formula & space group & functional & formation enthalpy [eV/atom] \\
\hline
Fe9O10 & P-1 & r²SCAN+U+rVV10 & -1.50 \\